- interstitial O near the interface of orthorhombic Hf0.5Zr0.5O2(100) on amorphous SiO2, 1.0 Å into the amorphous SiO2 from interface 2, bonded to 1 O at charge +2, bonded to 1 Hf + 1 Si at charge -2: r²SCAN (remark: one site in one model; shallow levels aren't counted; includes a wider rearrangement of the stack; the defect moves or rebonds away from this site; its depth differs with its charge) favored charge state at E<sub>F</sub> = E<sub>V</sub> of orthorhombic Hf<sub>0.5</sub>Zr<sub>0.5</sub>O<sub>2</sub> 2 e, preferred charge state with E<sub>F</sub> at the bottom of the conduction band of orthorhombic Hf<sub>0.5</sub>Zr<sub>0.5</sub>O<sub>2</sub> -2 e
- interstitial H near the orthorhombic Hf<sub>0.5</sub>Zr<sub>0.5</sub>O<sub>2</sub>(100)/amorphous Al<sub>2</sub>O<sub>3</sub> interface, amorphous Al<sub>2</sub>O<sub>3</sub> layer, 3.6 Å away from interface 1, bonded to 1 oxygen when the charge is +1 and to 2 aluminum when it is -1: r²SCAN (remark: one site in one model; shallow levels aren't counted; includes a wider rearrangement of the stack) favored charge state at E<sub>F</sub> = E<sub>V</sub> of orthorhombic Hf<sub>0.5</sub>Zr<sub>0.5</sub>O<sub>2</sub> 1 e, preferred charge state with E<sub>F</sub> at the bottom of the conduction band of orthorhombic Hf<sub>0.5</sub>Zr<sub>0.5</sub>O<sub>2</sub> -1 e